DFT results

At the r2SCAN+rVV10 level, orthorhombic Sr3AsN (space group Imma, orthorhombic) shows a principal EFG component V_zz at the As site of -1.60 ×10²¹ V/m², a η of the EFG at As of 0.48, an As quadrupolar coupling magnitude of 12.0 MHz, a position of the highest-frequency peak in the arsenic NQR spectrum of 6.23 MHz, a principal EFG component V_zz at the N site of -0.33 ×10²¹ V/m² and a η of the EFG at N of 0.63.